{"formula": "C_O with added H near the a-HfO₂/a-InGaZnO₄ interface", "case": "at a depth of 0.9 Å in amorphous InGaZnO₄ from interface 1", "xc": "DFT-HSE06", "remark": "one site in one model; includes a wider rearrangement of the stack; an unsure charge correction; not checked against measurements", "binding energy E_b referenced to an isolated H atom, positive for a bound state, with the defect charge unchanged at +4 [eV]": 1.48, "binding energy E_b referenced to an isolated H atom, positive for a bound state, with the defect charge unchanged at +3 [eV]": 3.47, "binding energy with respect to atomic H (positive = exothermic binding) at E_F = E_C of amorphous InGaZnO₄ [eV]": 2.22}
{"formula": "O vacancy with extra H near the As-terminated In₀.₅Ga₀.₅As(001)/Al₂O₃ interface", "case": "1.8 Å deep in a-Al₂O₃ from interface 1 (top As-terminated (001) surface of In₀.₅Ga₀.₅As)", "xc": "DFT-r2SCAN", "remark": "one site in one model; the carrier is trapped on other atoms nearby; not checked against measurements", "binding energy E_b referenced to an isolated H atom, positive for a bound state, with the defect charge unchanged at +1 [eV]": 3.30}
{"formula": "C_O-H complex near the amorphous Al₂O₃/bixbyite In₂O₃(001) interface", "case": "at a depth of 0.4 Å in amorphous Al₂O₃ from interface 1", "xc": "HISS", "remark": "one site in one model; includes a wider rearrangement of the stack; not checked against measurements", "binding energy E_b referenced to an isolated H atom, positive for a bound state, with the defect charge unchanged at +3 [eV]": 3.22, "binding energy E_b referenced to an isolated H atom, positive for a bound state, with the defect charge unchanged at +2 [eV]": 3.13, "binding energy E_b referenced to an isolated H atom, positive for a bound state, with the defect charge unchanged at +1 [eV]": 3.02, "binding energy E_b referenced to an isolated H atom, positive for a bound state, with the defect charge unchanged at 0 [eV]": 4.12}
{"formula": "As vacancy complexed with H near the interface of coherently strained In₀.₅Ga₀.₅As on InP(001)", "case": "at a depth of 0.8 Å in the In₀.₅Ga₀.₅As from interface 1", "xc": "HISS", "remark": "one site in one model; its depth differs with its charge; not checked against measurements", "binding energy E_b referenced to an isolated H atom, positive for a bound state, with the defect charge unchanged at +2 [eV]": 3.00, "binding energy with respect to free atomic hydrogen (positive if favorable) for a Fermi level at the In₀.₅Ga₀.₅As valence band edge [eV]": 2.73}
{"formula": "V_O–H pair near the Al₂O₃/GaN(0001) heterointerface", "case": "Al₂O₃/GaN interface #1 (Ga-polar, (0001)), 1.1 Å on the amorphous Al₂O₃ side", "xc": "DFT-HSE06", "remark": "one site in one model; includes a wider rearrangement of the stack; a lower structure may be missing; the passivant doesn't stay bonded at the defect; not checked against measurements", "binding energy E_b referenced to an isolated H atom, positive for a bound state, with the defect charge unchanged at +2 [eV]": 1.32, "binding energy with respect to free atomic hydrogen (positive if favorable) for a Fermi level at the GaN valence band edge [eV]": 3.65}
{"formula": "V_O–H complex near the a-HfO₂/a-SiO₂ interface", "case": "at a depth of 5.5 Å in amorphous HfO₂ from interface 1", "xc": "DFT-HSE06", "remark": "one site in one model; a lower structure may be missing; the passivant doesn't stay bonded at the defect; not checked against measurements", "binding energy E_b referenced to an isolated H atom, positive for a bound state, with the defect charge unchanged at +2 [eV]": 1.84, "binding energy E_b referenced to an isolated H atom, positive for a bound state, for the Fermi level at the valence band maximum of amorphous HfO₂ [eV]": 5.84, "E_bind of H (isolated-atom reference, positive = stable against loss of the atom), E_F at mid-gap of amorphous HfO₂ [eV]": 3.06}
{"formula": "an N dangling bond (backed by two Si) with added H near the interface of Si3N4 on the polar faces of Al0.25Ga0.75N", "case": "3.4 Å into the amorphous Si3N4 from interface 2, the N face, (000-1), of Al0.25Ga0.75N against Si3N4", "xc": "HISS", "remark": "one site in one model; a lower structure may be missing; a form with H as a separate proton is probably lower; not checked against measurements", "binding energy E_b referenced to an isolated H atom, positive for a bound state, with the defect charge unchanged at 0 [eV]": 4.51}
{"formula": "a Si vacancy with added H near the interface of Si2N2O on Si(001)", "case": "3.5 Å into the Si from interface 1", "xc": "DFT-HSE06", "remark": "one site in one model; not checked against measurements", "binding energy E_b referenced to an isolated H atom, positive for a bound state, with the defect charge unchanged at -2 [eV]": 3.26, "energy required to remove H as a free atom with E_F at the bottom of the Si conduction band [eV]": 3.26}
{"formula": "P_Si–H near the interface of HfO₂/SiO₂ on Si₀.₇₅Ge₀.₂₅(001) biaxially strained to Si", "case": "d = 7.3 Å into Si₀.₇₅Ge₀.₂₅, measured from interface 1 (SiO₂ on the upper (001) face of Si₀.₇₅Ge₀.₂₅)", "xc": "DFT-HSE06", "remark": "one site in one model; the passivant doesn't stay bonded at the defect; not checked against measurements", "binding energy with respect to free atomic hydrogen (positive if favorable) for a Fermi level at the Si₀.₇₅Ge₀.₂₅ valence band edge [eV]": 0.87}
{"formula": "trivalent germanium center (three Ge-Ge back bonds) plus added hydrogen near the (110) Ge/GeO₂ boundary", "case": "0.9 angstroms inside the germanium from interface 1", "xc": "HISS", "remark": "one site in one model; a lower structure may be missing; not checked against measurements", "binding energy E_b referenced to an isolated H atom, positive for a bound state, with the defect charge unchanged at 0 [eV]": 3.19, "E_b vs. free H atom (E_F = E_V of Ge, positive if bound) [eV]": 3.19, "E_b vs. free H atom (E_F at Ge midgap, positive if bound) [eV]": 3.12, "energy required to remove H as a free atom with E_F at the bottom of the Ge conduction band [eV]": 2.65}
{"formula": "near-interface V_O–H complex for Al-doped HfO₂/SiO₂ on Si(001)", "case": "0.5 Å into the amorphous SiO2 from interface 2, the first interface of SiO2 with HfO2", "xc": "HISS", "remark": "one site in one model; not checked against measurements", "binding energy E_b referenced to an isolated H atom, positive for a bound state, with the defect charge unchanged at 0 [eV]": 0.80}
{"formula": "C_O with added H near the a-Al₂O₃/a-InGaZnO₄ interface", "case": "at a depth of 1.2 Å in amorphous InGaZnO₄ from interface 1", "xc": "DFT-HSE06", "remark": "one site in one model; includes a wider rearrangement of the stack; its depth differs with its charge; not checked against measurements", "binding energy E_b referenced to an isolated H atom, positive for a bound state, with the defect charge unchanged at 0 [eV]": 1.65}